Simulation summary

[HSE06 on r2SCAN geometries] low-density non-crystalline InGaZnO4 (mass density 5.53 g/cm³), Zn atom (bonded to 3 O at 1.81 to 2.04 Å), undefected host, quenched structure no. 3 (remark: such values missed their lab check; a learned potential made the glass): ⁶⁷Zn NQCC (C_Q) = 54.1 MHz